- amorphous InGaZnO4, O atom (bonded to 2 In and 1 Ga at 1.83 to 2.11 Å), quenched, defect-free, sample ID 1: r2SCAN with semicore states (remark: such values missed their lab check; a learned potential made the glass) ¹⁷O quadrupole coupling constant (C_Q) 5.64 MHz